According to RPBE on rescaled PBEsol geometries, adsorbed atomic Si on the (100) surface of Cu in Fm-3m (unreconstructed, with the step along [011], on the vicinal (9 -1 1) surface with terraces 11.4 Å wide, one Si per 7.6 Å of step, with Si at the step, bonded to 2 Cu of the step's foot, 2 Cu of the terrace and 1 Cu of the step's edge) (remark: not checked against measurements) has an E − E(most stable terrace site) of -0.29 eV.